Calculated properties

HSE06 hybrid DFT run on ferroelectric orthorhombic hafnium(IV) oxide, Si on the Hf site next to a native O interstitial finished: total spin moment for q = +2 = 0 μB, total spin moment for q = +1 = 1 μB, total spin moment for q = 0 = 0 μB, total spin moment for q = -2 = 0 μB
HSE06 hybrid DFT run on zinc-blende ZnS in F-43m, vacancy of S next to a vacancy of Zn finished: total spin moment for q = 0 = 0 μB, total spin moment for q = -2 = 0 μB
HSE06 hybrid DFT run on monoclinic zirconium(IV) oxide, N on the O site next to an interstitial F atom (remark: N_O–F_i(0) can rearrange into a lower defect; N_O–F_i can rearrange into a lower defect) finished: total spin moment for q = 0 = 0 μB
HSE06 hybrid DFT run on monoclinic gallium sesquioxide, In on the Ga site next to a Ga monovacancy (remark: In_Ga–v_Ga can rearrange into a lower defect) finished: total spin moment for q = -1 = 2 μB, total spin moment for q = -2 = 1 μB
HSE06 hybrid DFT run on alpha-quartz silicon(IV) oxide in P3_221, no. 154, N on the O site next to an interstitial Cu atom (remark: the host may rearrange around N_O–Cu_i(-2)) finished: total spin moment for q = -2 = 0 μB
HSE06 hybrid DFT run on c-elemental silicon, substitutional Bi impurity next to a substitutional C impurity finished: total spin moment for q = +1 = 0 μB, total spin moment for q = 0 = 1 μB, total spin moment for q = -1 = 0 μB
HSE06 hybrid DFT run on rutile GeO2 in P42/mnm, Al on Ge's site next to interstitial H finished: total spin moment for q = 0 = 0 μB
HSE06 hybrid DFT run on cubic scandium sesquioxide in Ia-3, no. 206, Sc monovacancy (remark: the host may rearrange around v_Sc(+2); a lower state of v_Sc(+2) may be missing; another spin is within 0.1 eV) finished: total spin moment for q = +2 = 1 μB
HSE06 hybrid DFT run on sphalerite-type cadmium(II) telluride, Ag on the Cd site next to P on the Te site finished: total spin moment for q = +2 = 0 μB, total spin moment for q = -1 = 1 μB, total spin moment for q = -2 = 0 μB
HSE06 hybrid DFT run on 2H-WSe2 in P63/mmc, Cl on Se's site next to P on Se's site finished: total spin moment for q = 0 = 0 μB
HSE06 hybrid DFT run on HfZrO4 in Pc, La on Hf's site next to Sr on Hf's site, an ordered alloy (remark: the host may rearrange around La_Hf–Sr_Hf(+2); another spin is within 0.1 eV) finished: total spin moment for q = +2 = 3 μB
HSE06 hybrid DFT run on HfSiO4 (hafnium(IV) silicate) in I4_1/amd, no. 141, La on the Hf site next to P on the Si site (remark: La_Hf–P_Si(-4) has rearranged away from the named sites; some electrons of La_Hf–P_Si(-4) may be the host's own; La_Hf–P_Si(-4) may not be converged) finished: total spin moment for q = -4 = 0 μB
HSE06 hybrid DFT run on InGaZnO4 (indium gallium zinc oxide) in P2/m, no. 10, Sn on the Ga site next to a Ga monovacancy, an ordered alloy (remark: the host may rearrange around Sn_Ga–v_Ga(+1)) finished: total spin moment for q = +1 = 1 μB
HSE06 hybrid DFT run on 4H-SiC in P63mc, N on C's site next to O on C's site finished: total spin moment for q = +3 = 0 μB, total spin moment for q = +2 = 1 μB, total spin moment for q = +1 = 0 μB, total spin moment for q = -1 = 0 μB
HSE06 hybrid DFT run on C in Fd-3m, Be on C's site next to a vacancy of C (remark: Be_C–v_C(-3) may not be converged) finished: total spin moment for q = -3 = 1 μB
HSE06 hybrid DFT run on wurtzite gallium mononitride in P6_3mc, no. 186, Zn on the Ga site next to a N monovacancy finished: total spin moment for q = +2 = 0 μB, total spin moment for q = 0 = 0 μB
HSE06 hybrid DFT run on sinoite (disilicon dinitride oxide), P on the Si site (remark: some electrons of P_Si(-3) may be the host's own) finished: total spin moment for q = -3 = 0 μB
HSE06 hybrid DFT run on A-lanthanum sesquioxide, N on the O site next to Sr on the La site (remark: the host may rearrange around N_O–Sr_La(+1)) finished: total spin moment for q = +1 = 1 μB
HSE06 hybrid DFT run on α-Al2O3 in R-3c, C on Al's site next to Hf on Al's site (remark: C_Al–Hf_Al(-2) has rearranged away from the named sites) finished: total spin moment for q = -2 = 0 μB
HSE06 hybrid DFT run on wurtzite AlN in P63mc, Si on Al's site next to Zn on Al's site finished: total spin moment for q = +1 = 1 μB, total spin moment for q = 0 = 0 μB
HSE06 hybrid DFT run on 2H-moly disulfide, C on the S site next to Se on the S site (remark: C_S–Se_S(-1) has its parts in two layers) finished: total spin moment for q = -1 = 1 μB
HSE06 hybrid DFT run on ZrSiO4 (zirconium(IV) silicate) in I4_1/amd, no. 141, O monovacancy (remark: another spin is within 0.1 eV) finished: total spin moment for q = -2 = 0 μB
HSE06 hybrid DFT run on zinc-blende gallium monoarsenide in F-43m, no. 216, Be on the Ga site next to an As monovacancy (remark: the host may rearrange around Be_Ga–v_As(-2)) finished: total spin moment for q = -2 = 0 μB
HSE06 hybrid DFT run on h-BN in P63/mmc, Be on B's site next to Mg on B's site (remark: Be_B–Mg_B(+2) can rearrange into a lower defect) finished: total spin moment for q = +2 = 2 μB